{"compound": "tetragonal Ta3Ga2", "space_group": "P4/mbm", "method": "r2SCAN with spin–orbit coupling", "remark": "The undoped crystal's own electrons and holes change the coefficient by 10 μV/K or more up to 10²¹ per cm³ at 300 K, up to 10²¹ at 600 K and up to 10²¹ at 900 K, and the second set's often at heavier doping and lower temperature too. Those values hang on the overlap, and on giving electrons and holes the same relaxation time. HSE06 gives these bands no gap", "thermopower of the undoped material at 300 K assuming DOS-proportional scattering [μV K⁻¹]": 5, "thermopower of the undoped material at 600 K assuming DOS-proportional scattering [μV K⁻¹]": 7, "thermopower of the undoped material at 900 K assuming DOS-proportional scattering [μV K⁻¹]": 7}
{"compound": "tetragonal AgCd2GaS4", "space_group": "I-42m", "method": "r²SCAN", "remark": "signs depend on the cell's orientation", "r41 (ionic) [pm/V]": 1.48, "r63 (ionic) [pm/V]": 1.40}